Computed values

HSE06 on r²SCAN+rVV10 geometries run on polar Pca2₁ phase of ZrO2 with 6.25 cat.% Sc and compensating vacancies on 1.56% of O sites, zero pressure, single Zr30Sc2O63 SQS realization, uniform (no nucleation or domain walls) switching via Pbcm with through-plane O displacement past the cations (remark: not checked against measurements) finished: barrier height for polarization switching = 162.7 meV per formula unit
GGA-PBEsol run on polar orthorhombic ZrO2 with Ge substituting for 6.25% of the cations, uniform switching through the tetragonal structure, (111) film, ε_biax = +1%, one quasirandom Zr30Ge2O64 cell (remark: not checked against measurements) finished: barrier height for polarization switching = 21.8 meV per formula unit, energy difference between the reversed and initial states at fixed dopant positions = 14.1 meV per formula unit, ½ΔP on switching, c-axis component = 42.4 μC/cm2
GGA-PBEsol run on wurtzite ZnO with 4.17% Cd on the cation sublattice, fully relaxed, one Zn46Cd2O48 SQS, uniform switching through the layered hexagonal (P6_3/mmc) structure (remark: not checked against measurements) finished: barrier height for polarization switching = 120.7 meV per formula unit, energy difference between the reversed and initial states at fixed dopant positions = 0.0 meV per formula unit, ½ΔP on switching, c-axis component = 84.8 μC/cm2
GGA-PBEsol run on Be-substituted wurtzite Al0.67Sc0.33N, 12.5% on cation sites, with 4.17% of N sites vacant to compensate, zero stress, one Al26Sc16Be6N46 SQS supercell, best unconstrained minimum-energy path found for switching 48 f.u. (remark: not checked against measurements) finished: barrier height for polarization switching = 41.0 meV per formula unit
DFT-LDA run on wurtzite AlN with Mg on 25% of the cation sites and Ta on 12.5% of the cation sites, (0001) film at +1% biaxial strain, one quasi-random Al30Mg12Ta6N48 cell, lowest unconstrained path found for polarization reversal in 48 formula units (remark: not checked against measurements) finished: barrier height for polarization switching = 61.2 meV per formula unit
GGA-PBEsol run on wurtzite AlN with 16.7% Cr on the cation sublattice, fully relaxed, one Al40Cr8N48 SQS, uniform switching through the layered hexagonal (P6_3/mmc) structure (remark: not checked against measurements; an electronic state is unsure) finished: barrier height for polarization switching = 98.7 meV per formula unit, energy difference between the reversed and initial states at fixed dopant positions = 4.4 meV per formula unit
r²SCAN+rVV10 run on w-GaN:Sc with Sc at 16.7% of cation sites, located in every other (0001) cation plane, stress: 0, cell: Ga40Sc8N48, polarization switching: homogeneous, path: via layered hexagonal (remark: not checked against measurements) finished: barrier height for polarization switching = 344.5 meV per formula unit, energy difference between the reversed and initial states at fixed dopant positions = 0.2 meV per formula unit
DFT-LDA run on wurtzite AlN with Ga on 8.33% of the cation sites, stress-free, one quasi-random Al44Ga4N48 cell, uniform polarization reversal through the layered hexagonal structure (remark: not checked against measurements) finished: barrier height for polarization switching = 225.1 meV per formula unit, energy difference between the reversed and initial states at fixed dopant positions = 0.0 meV per formula unit
DFT-LDA run on wurtzite Al0.75Sc0.25N with 16.7% Ga on the cation sublattice, (0001) film, in-plane biaxial strain 0%, a single quasi-random Al28Sc12Ga8N48 configuration, best (lowest) unconstrained path found for reversing P in 48 f.u. (remark: not checked against measurements) finished: barrier height for polarization switching = 81.3 meV per formula unit
HSE06 on r²SCAN+rVV10 geometries run on polar Pca2₁ phase of ZrO2 with 3.12 cat.% Ba and compensating vacancies on 1.56% of O sites, (111) film, in-plane biaxial strain -3%, a single quasi-random Zr31BaO63 configuration, best (lowest) unconstrained path found for reversing P in 32 f.u. (remark: not checked against measurements) finished: barrier height for polarization switching = 21.3 meV per formula unit
DFT-LDA run on Al,Ta-codoped polar orthorhombic ZrO2 (Pca2₁) with 6.25% Al and 6.25% Ta on the cation sites, zero pressure, single Zr28Al2Ta2O64 SQS realization, uniform (no nucleation or domain walls) switching via Pbcm with through-plane O displacement past the cations (remark: not checked against measurements) finished: barrier height for polarization switching = 122.8 meV per formula unit, energy difference between the reversed and initial states at fixed dopant positions = 2.9 meV per formula unit, ½ΔP on switching, c-axis component = 72.3 μC/cm2
HSE06 on r²SCAN+rVV10 geometries run on polar Pca2₁ phase of HfO2 with 3.12 cat.% Ba and compensating vacancies on 1.56% of O sites, (001) film, in-plane biaxial strain +3%, a single quasi-random Hf31BaO63 configuration, best (lowest) unconstrained path found for reversing P in 32 f.u. (remark: not checked against measurements) finished: barrier height for polarization switching = 48.5 meV per formula unit